Relaxed structures from a DFT study of a free-standing (-111) film of 6 cation layers cut from monoclinic (P21/c) HfO2; bare, doped with 2 Lu for Hf and 1 O vacancy per 44 Å² cell

They can include metastable forms, forms that only their symmetry keeps from distorting, and reference structures, such as a clean host or a free molecule. Many lattices were held, and may come from another functional. Learned potentials proposed many of the starting structures, and made any amorphous part.

A film (22 Hf, 2 Lu and 47 O atoms), relaxed in r2SCAN+rVV10:
71
Lattice="6.6928 0 0 3.2212 6.5086 0 0 0 31.9" pbc="T T F"
O 8.491 4.357 7.012
O 5.531 3.517 7.456
O 0.305 0.184 7.572
Hf 3.55 4.469 7.908
O 3.389 2.368 7.974
O 7.219 6.503 8.146
Hf 5.374 1.577 8.179
Hf 7.136 4.451 8.441
Hf 2.084 0.869 8.469
O 7.325 2.313 8.966
O 5.144 5.397 9.165
O 2.353 4.602 9.501
O 5.135 1.831 10.143
O 2.369 1.132 10.522
O 6.879 4.23 10.744
Hf 7.079 2.063 11.065
O 0.209 0.027 11.243
Hf 5.368 5.596 11.293
Hf 8.821 4.964 11.491
O 4.056 4.056 11.575
Hf 3.861 2.046 11.766
O 7.328 6.378 12.071
O 1.9 2.942 12.272
O 5.775 2.229 12.627
O 5.174 5.942 13.318
O 9.058 5.201 13.689
O 3.635 1.805 13.889
Hf 7.086 6.122 14.203
O 6.906 4.109 14.449
Hf 2.137 3.202 14.471
Hf 5.602 2.534 14.649
O 0.82 1.637 14.656
Hf 3.875 6.132 14.885
O 4.109 3.939 15.234
O 5.364 0.531 15.426
O 5.789 6.38 15.769
O 1.972 3.395 16.483
O 5.839 2.738 16.843
O 3.648 5.87 17.007
Hf 3.869 3.683 17.382
Hf 5.625 0.74 17.614
O 7.503 5.695 17.723
Hf 2.385 0.082 17.785
O 3.73 1.674 17.793
Hf 7.373 3.688 18.05
O 0.858 1.478 18.383
O 5.388 4.605 18.558
O 2.565 4.057 18.889
O 5.54 0.648 19.718
O 2.516 0.309 19.99
O 7.151 3.314 20.151
Hf 0.675 1.241 20.544
Lu 5.623 4.704 20.794
O 4.181 3.188 20.852
Lu 2.304 4.176 20.999
Hf 4.103 1.239 21.078
O 7.436 5.682 21.661
O 3.878 5.749 21.768
O 2.082 2.037 21.876
O 6.067 1.676 22.045
O 3.988 1.164 23.196
O 5.808 4.226 23.17
O 2.1 4.209 23.299
Hf 7.296 5.67 23.645
Hf 3.934 5.245 23.775
Hf 2.343 2.22 23.917
Hf 5.666 2.226 23.908
O 2.199 0.004 24.396
O 9.091 6.504 24.417
O 3.98 3.252 24.701
O 7.344 2.438 24.888

A film (22 Hf, 2 Lu and 47 O atoms), relaxed in r2SCAN+rVV10:
71
Lattice="6.6928 0 0 3.2212 6.5086 0 0 0 31.8" pbc="T T F"
O 8.491 4.341 7.004
O 5.53 3.504 7.449
O 0.304 0.173 7.565
Hf 3.548 4.457 7.901
O 3.389 2.358 7.978
O 7.215 6.491 8.128
Hf 5.373 1.564 8.171
Hf 7.135 4.44 8.432
Hf 2.084 0.855 8.462
O 7.326 2.301 8.96
O 5.143 5.384 9.158
O 2.349 4.603 9.491
O 5.138 1.804 10.136
O 2.369 1.114 10.515
O 6.879 4.216 10.736
Hf 7.079 2.047 11.057
O 0.211 0.014 11.253
Hf 5.368 5.578 11.288
Hf 8.821 4.949 11.484
O 4.052 4.038 11.551
Hf 3.862 2.03 11.757
O 7.327 6.36 12.07
O 1.9 2.926 12.261
O 5.772 2.234 12.614
O 5.178 5.894 13.317
O 9.058 5.173 13.68
O 3.638 1.782 13.876
Hf 7.087 6.097 14.2
Hf 2.139 3.175 14.456
O 6.91 4.09 14.482
O 0.814 1.609 14.615
Hf 5.602 2.506 14.64
Hf 3.877 6.108 14.88
O 4.109 3.914 15.23
O 5.37 0.503 15.416
O 5.784 6.404 15.757
O 1.989 3.313 16.47
O 5.813 2.692 16.834
O 3.66 5.831 17.011
Hf 3.861 3.631 17.38
Hf 5.64 0.691 17.629
O 7.488 5.656 17.661
Hf 2.381 0.053 17.782
O 3.76 1.634 17.942
Hf 7.359 3.654 18.016
O 0.885 1.502 18.358
O 5.379 4.561 18.568
O 2.534 3.987 18.858
O 5.669 0.442 19.676
O 2.411 0.155 19.953
O 7.081 3.373 20.132
Hf 0.683 1.232 20.526
O 4.227 3.343 20.832
Hf 5.619 4.718 20.782
Lu 4.111 1.259 20.944
Lu 2.3 4.252 20.947
O 7.364 5.657 21.602
O 3.944 5.789 21.746
O 2.096 2.115 21.772
O 6.101 1.692 22.002
O 5.792 4.245 23.043
O 3.981 1.177 23.158
O 2.107 4.255 23.231
Hf 7.284 5.709 23.596
Hf 5.663 2.229 23.837
Hf 2.353 2.263 23.814
Hf 3.936 5.265 23.758
O 5.869 0.017 24.372
O 5.431 6.505 24.372
O 3.986 3.293 24.634
O 7.354 2.465 24.796
